Computed values

At the transition-state theory on ωB97M-V//r2SCAN+rVV10 level, the reaction O-[C3H9Si]* + InMe3 → O-InMe2* + [C3H9Si]Me (InMe3 = trimethylindium) at a full inhibitor layer of (dimethylamino)trimethylsilane (bound by SiMe3(NMe2) + H* → SiC3H9* + C2H7N; 2.5 per nm²) on amorphous HfO2 with 6.7 OH per nm² (1.19 nm² cell, gas at 10 Pa) (remark: not checked against measurements; from a constrained structure, not a true saddle; one patch of a glass that a learned potential made; with estimated vibrations) shows a base-10 logarithm of the per-site net rate in s⁻¹ at 150 °C, assuming no competing reactions of -14.3, a base-10 logarithm of the per-site net rate in s⁻¹ at 250 °C, assuming no competing reactions of -12.3 and a base-10 logarithm of the per-site net rate in s⁻¹ at 350 °C, assuming no competing reactions of -10.9.